DFT results

dolomite CaMg(CO3)2 [R-3], (10-14) surface; DFT (r2SCAN); E_vac − E_VBM 6.6 eV
orthorhombic GdAlO3, (100) surface; DFT (r2SCAN); surface energy per unit area 1.7 J/m²
tetragonal ordered CdTe0.875S0.125 [No. 111]; r²SCAN+rVV10; calculated density 5.69 g/cm³; energy above the convex hull of competing phases 12 meV per atom; cohesive energy (E_coh) 2.49 eV per atom
monoclinic CaY2Te4 [No. 10]; r²SCAN+rVV10; ΔE_f -1.7 eV per atom
monoclinic ordered ZnSiAs0.5P1.5 [No. 5]; hybrid DFT (HSE06); calculated energy gap 1.9 eV
BiCo2O6 [P-31m]; DFT (r2SCAN); compression modulus 127 GPa
monoclinic Pd4AgTe [No. 11], (001) surface; r²SCAN+rVV10; electron work function 4.6 eV
hexagonal InAlO3 [No. 194], gap: G0W0, wavelength: 589, thickness: 500; an independent-particle absorption spectrum (r²SCAN, shifted to G0W0's gap); calculated optical absorption edge minus bandgap 0.44 eV; index of refraction at 589 nm 1.82; birefringence at a wavelength of 589 nm 0.043